Calculated properties

cubic TiN in Fm-3m, no. 225, interstitial C diffusion, at rest C takes a site of N and pushes that atom out, at the highest saddle for diffusion in three dimensions, C next to 2 N
functional: r2SCAN
net Bader charge of carbon: -0.23 e
Bader atomic volume of carbon: 6.1 Å3

adsorbate-free Pt (111) facet, C atom (in C2H5; bonded to 2 H and C, and to Pt of the surface; one of 2 alike) of reacted GaEt3 (split into C2H5Ga (on Pt) and 2 × C2H5 (on Pt)), coverage 0.94 per nm²
functional: r2SCAN on r2SCAN+rVV10 geometries
remark: other products may be lower
Bader effective charge of carbon in the ground state: -0.05 e
Bader charge of C with the core hole (hole charge included): -1.03 e
number of electrons gained by the adsorbate on core-hole formation from Bader analysis, which overestimates the charge transfer: 0.83

clean α-Al$_{2}$O$_{3}$(1-102), C atom (bonded to 3 H and C) of intact adsorbed acetic acid, coverage 0.82 per nm²
functional: r2SCAN on r2SCAN+rVV10 geometries
remark: at best metastable, as a reacted form is lower
Bader effective charge of carbon in the ground state: 0.00 e
Bader charge of C with the core hole (hole charge included): -1.10 e
number of electrons gained by the adsorbate on core-hole formation from Bader analysis, which overestimates the charge transfer: 0.18

Ir(111) with a quarter monolayer of O adsorbed at fcc hollows in a (2×2) pattern, C atom (bonded to H and 2 C; one of 2 alike) of intact adsorbed (1,3-cyclohexadiene)(methylcyclopentadienyl)iridium, coverage 0.98 per nm²
functional: r2SCAN on r2SCAN+rVV10 geometries
remark: partly dissociated, with a bond stretched by over 18%; a bond of the surface opens
Bader effective charge of carbon in the ground state: -0.02 e
Bader charge of C with the core hole (hole charge included): -1.25 e
number of electrons gained by the adsorbate on core-hole formation from Bader analysis, which overestimates the charge transfer: 0.79

clean (10-10) surface of AlN, C atom (in C9H17N2Zr; bonded to H, 2 C and Zr; one of 5 alike) of reacted ZrCp(NMe2)3 (split into C9H17N2Zr (on Al and N) and C2H6N (on Al)), coverage 0.59 per nm²
functional: r2SCAN on r2SCAN+rVV10 geometries
remark: other products may be lower
Bader effective charge of carbon in the ground state: -0.23 e
Bader charge of C with the core hole (hole charge included): -1.28 e
number of electrons gained by the adsorbate on core-hole formation from Bader analysis, which overestimates the charge transfer: 0.26
initial-state C 1s CLS range over like atoms (max − min): 0.21 eV

bare MgO(100), C atom (bonded to 3 H and N; one of 8 alike) of intact adsorbed Zr(NMe2)4, coverage 0.71 per nm²
functional: r2SCAN on r2SCAN+rVV10 geometries
Bader effective charge of carbon in the ground state: 0.39 e
Bader charge of C with the core hole (hole charge included): -0.77 e
number of electrons gained by the adsorbate on core-hole formation from Bader analysis, which overestimates the charge transfer: 0.11
initial-state C 1s CLS range over like atoms (max − min): 0.51 eV

adsorbate-free Cu (111) facet, C atom (bonded to 3 H and N; one of 6 alike) of intact adsorbed P(NMe2)3, coverage 1.14 per nm²
functional: r2SCAN on r2SCAN+rVV10 geometries
remark: the hole is probably overscreened in this small cell
Bader charge of C with the core hole (hole charge included): -0.78 e
number of electrons gained by the adsorbate on core-hole formation from Bader analysis, which overestimates the charge transfer: 0.48

a-HfO$_{2}$ (6.7 OH/nm²), C atom (in C9H17N2Zr; bonded to H, 2 C and Zr; one of 5 alike) of the adsorbed product of the step O-H* + ZrCp(NMe2)3 → O-Zr(C5H5)(NMe2)2* + HNMe2, coverage 0.84 per nm²
functional: r2SCAN on r2SCAN+rVV10 geometries
remark: one small patch, and a learned potential made the glass; the product may have lower forms
Bader effective charge of carbon in the ground state: -0.16 e
Bader charge of C with the core hole (hole charge included): -1.25 e
number of electrons gained by the adsorbate on core-hole formation from Bader analysis, which overestimates the charge transfer: 0.15
initial-state C 1s CLS range over like atoms (max − min): 0.09 eV

(100)-oriented Si$_{0.5}$Ge$_{0.5}$ with a bare surface (tilted dimers, p(2×2) superstructure), C atom (in C2H6N; bonded to 3 H and N; one of 2 alike) of reacted HfCp(NMe2)3 (split into C9H17HfN2 (on Ge) and C2H6N (on Si)), coverage 0.82 per nm²
functional: r2SCAN on r2SCAN+rVV10 geometries
remark: one random arrangement of the alloy; other products may be lower
Bader effective charge of carbon in the ground state: 0.40 e
Bader charge of C with the core hole (hole charge included): -0.76 e
number of electrons gained by the adsorbate on core-hole formation from Bader analysis, which overestimates the charge transfer: 0.16
initial-state C 1s CLS range over like atoms (max − min): 0.08 eV

adsorbate-free Mo (110) facet, C atom (in CH3Al; bonded to 3 H and Al) of reacted AlMeCl2 (split into CH3Al (on Mo) and 2 × Cl (on Mo)), coverage 0.89 per nm²
functional: r2SCAN on r2SCAN+rVV10 geometries
remark: other products may be lower
Bader effective charge of carbon in the ground state: -0.74 e

hydroxylated wurtzite ZnO(0001) (5.6 bridging OH/nm²), C atom (in C9H21O3Ti; bonded to H, O and 2 C; C-O 1.41 Å, C-C 1.52 Å; one of 2 alike) of the adsorbed product of the step O-H* + Ti(OiPr)4 → O-Ti(OiPr)3* + iPrOH, coverage 0.92 per nm²
functional: r2SCAN on r2SCAN+rVV10 geometries
remark: the slab has an unscreened polarization field; the product may have lower forms
Bader effective charge of carbon in the ground state: 0.60 e
Bader charge of C with the core hole (hole charge included): -0.51 e
number of electrons gained by the adsorbate on core-hole formation from Bader analysis, which overestimates the charge transfer: 0.16
initial-state C 1s CLS range over like atoms (max − min): 0.24 eV

adsorbate-free Ta (110) facet, C atom (in C2H5Zn; bonded to 2 H, C and Zn) of reacted ZnEt2 (split into C2H5Zn (on Ta) and C2H5 (on Ta)), coverage 0.81 per nm²
functional: r2SCAN on r2SCAN+rVV10 geometries
remark: other products may be lower
Bader effective charge of carbon in the ground state: -0.32 e

diamond(100)-2×1, clean, symmetric-dimer model, surface C atom (bonded to 3 C, and to Cl of the adsorbate; 0.1 Å above the adsorbate-free surface's top heavy atom) beside reacted BCl3 (split into BCl2 (on C) and Cl (on C)), coverage 0.99 per nm²
functional: r2SCAN on r2SCAN+rVV10 geometries
remark: other products may be lower
Bader effective charge of carbon in the ground state: 0.10 e
Bader charge of C with the core hole (hole charge included): -0.72 e

a-InGaZnO$_{4}$ (6.9 OH/nm²), C atom (in C12H33N4Zr; bonded to 2 H, N and C; one of 4 alike) of reacted Zr(NEtMe)4 (turned into C12H33N4Zr (with H from the slab, on Ga and O)), coverage 0.43 per nm²
functional: r2SCAN on r2SCAN+rVV10 geometries
remark: one small patch, and a learned potential made the glass; the surface is metastable, as it has a lower form; other products may be lower
Bader effective charge of carbon in the ground state: 0.37 e
Bader charge of C with the core hole (hole charge included): -0.74 e
number of electrons gained by the adsorbate on core-hole formation from Bader analysis, which overestimates the charge transfer: 0.14
initial-state C 1s CLS range over like atoms (max − min): 0.54 eV

Si(100)(2×1) with 0.5 ML OH and 0.5 ML H paired on each dimer, with OH confined to one side of the row, C atom (in C2H2; bonded to H and C, and to Si of the surface; one of 2 alike) of reacted C2H2 (inserted into a surface Si-Si bond), coverage 0.85 per nm²
functional: r2SCAN on r2SCAN+rVV10 geometries
remark: the surface is metastable, as it has a lower form; other products may be lower
Bader effective charge of carbon in the ground state: -0.73 e
initial-state C 1s CLS range over like atoms (max − min): 0.10 eV

bare Al(111), C atom (bonded to 3 H and Al; one of 2 alike) of intact adsorbed AlMe2(OiPr), coverage 0.91 per nm²
functional: r2SCAN on r2SCAN+rVV10 geometries
Bader effective charge of carbon in the ground state: -0.71 e
Bader charge of C with the core hole (hole charge included): -1.38 e
number of electrons gained by the adsorbate on core-hole formation from Bader analysis, which overestimates the charge transfer: 0.60

adsorbate-free Pd (111) facet, C atom (bonded to 3 H and C; one of 2 alike) of intact adsorbed acetylacetone (enol), coverage 0.95 per nm²
functional: r2SCAN on r2SCAN+rVV10 geometries
Bader effective charge of carbon in the ground state: -0.02 e
Bader charge of C with the core hole (hole charge included): -1.12 e
number of electrons gained by the adsorbate on core-hole formation from Bader analysis, which overestimates the charge transfer: 0.56
initial-state C 1s CLS range over like atoms (max − min): 0.19 eV

hexagonal ZrB$_{2}$ in P6/mmm, no. 191, interstitial C diffusion, on the way C takes a site of B and pushes that atom out, at the highest saddle for diffusion in three dimensions, C next to 2 B and 2 Zr
functional: r2SCAN
net Bader charge of carbon: -1.75 e
Bader atomic volume of carbon: 9.4 Å3

structurally distorted (100)-oriented cubic TaN with a bare surface, C atom (bonded to H, O and 2 C) of intact adsorbed AlMe2(OiPr), coverage 0.65 per nm²
functional: r2SCAN on r2SCAN+rVV10 geometries
remark: the thin slab distorts; the surface is metastable, as it has a lower form; the hole is probably overscreened in this small cell
Bader charge of C with the core hole (hole charge included): -0.57 e
number of electrons gained by the adsorbate on core-hole formation from Bader analysis, which overestimates the charge transfer: 0.36

adsorbate-free Co (0001) facet, C atom (bonded to 4 C) of intact adsorbed tBuCOOH, coverage 1.19 per nm²
functional: r2SCAN on r2SCAN+rVV10 geometries
remark: the hole is probably overscreened in this small cell; a charge-transfer final state, so the main line may lie higher
Bader charge of C with the core hole (hole charge included): -0.98 e
number of electrons gained by the adsorbate on core-hole formation from Bader analysis, which overestimates the charge transfer: 0.55